{"compound": "Mg3HgSTe3", "space_group": "P3m1", "method": "GGA-PBEsol", "lattice parameter a [Å]": 4.454, "c-axis length [Å]": 14.32, "mass per unit volume [g/cm^3]": 4.646, "mean nearest-neighbor separation [Å]": 2.659, "minimum distance between any two atoms [Å]": 2.427}
{"compound": "NiGaS2Br2", "system": "sheet", "method": "DFT-LDA", "average DOS within approximately ±0.4 eV of the Fermi level [states/eV per atom]": 0.424, "maximum site-projected spin moment [μB]": 0.000}